Calculated properties

We ran r2SCAN+U on TiLi2NaCl6 (No. 1) and found that its average atomic basin volume of sodium from Bader analysis is 9.0 Å³, its average atomic basin volume of lithium from Bader analysis is 3.8 Å³, its average atomic basin volume of titanium from Bader analysis is 9.6 Å³ and its average atomic basin volume of chlorine from Bader analysis is 31.0 Å³. We ran r2SCAN+rVV10 on C17H16BrNO (No. 4) and found that its magnitude of CQ(N) is 5.37 MHz, its highest nuclear quadrupole resonance frequency of nitrogen is 4.19 MHz, its principal component of the electric field gradient at the bromine site is 71.6 ×10²¹ V/m², its asymmetry parameter η of the Br EFG tensor is 0.07, its magnitude of CQ(Br) is 534 MHz and its highest nuclear quadrupole resonance frequency of bromine is 267 MHz. When LiCs2PO4 (No. 36) is calculated with r2SCAN, the elastic shear modulus is 15.1 GPa, the elastic modulus is 39.2 GPa, the Poisson ratio (ν) is 0.30, the density is 4.31 g/cm³, the bulk modulus B is 31.5 GPa and the universal anisotropy index A^U is 2.0. When Na3AlP2O8 (No. 12) is calculated with r2SCAN, the elastic shear modulus is 52.3 GPa, the elastic modulus is 133 GPa, the Poisson ratio (ν) is 0.27, the density is 3.15 g/cm³, the bulk modulus B is 93.1 GPa and the universal anisotropy index A^U is 1.6. When SnGa12Zn6 (No. 166) is calculated with r2SCAN, the ΔHf is 0.10 eV atom⁻¹. We ran r2SCAN on TlBiW2O8 (C2/c) and found that its electron occupation of the 6p subshell per bismuth atom is 1.1, its occupied Bi 6p band center relative to the valence band maximum is -4.33 eV, its electron occupation of the 5d subshell per tungsten atom is 3.1, its occupied W 5d band center relative to the valence band maximum is -4.45 eV, its electron occupation of the 2p subshell per oxygen atom is 4.8 and its occupied O 2p band center relative to the valence band maximum is -2.81 eV. When SnCuZr (No. 62) is calculated with r2SCAN, the imaginary dielectric function ε2 (interband only) at 3 eV is 15 and the imaginary dielectric function ε2 (interband only) at 5 eV is 11. When K5USe5 (C2/m) is calculated with r2SCAN+rVV10, the E_above_hull is 47 meV atom⁻¹, the cohesion energy is 3.59 eV atom⁻¹, the density is 3.64 g/cm³ and the DFT+SOC formation energy is -1.408 eV atom⁻¹. We ran r2SCAN+rVV10 on AgTl3Te2 (No. 14) and found that its shortest Ag–Te bond length is 2.83 Å, its shortest Tl–Te bond length is 3.26 Å and its shortest Tl–Ag bond length is 3.27 Å. We ran r2SCAN+rVV10 on Sn2Ge4Te7 (R-3m) and found that its imaginary dielectric function ε2 (interband only) at 3 eV is 24 and its imaginary dielectric function ε2 (interband only) at 5 eV is 4.7. We ran r2SCAN+rVV10 on C12H14N2O5 (No. 2) and found that its electron density-of-states effective mass is 11 m₀, its electron effective density of states (Nc) at 300 K is 8.9e+20 cm⁻³, its splitting between the lowest and second-lowest conduction bands is 0.03 eV, its hole effective mass mh* is 18 m₀, its density-of-states mass md* for holes is 8.9 m₀ and its effective density of states in the valence band at 300 K is 6.7e+20 cm⁻³. We ran r2SCAN on Al3PtTi2 (No. 65) and found that its elastic tensor component C11 is 199 GPa, its elastic tensor component C12 is 107 GPa, its elastic tensor component C13 is 120 GPa, its elastic tensor component C22 is 243 GPa, its elastic tensor component C23 is 85.6 GPa and its elastic tensor component C33 is 230 GPa.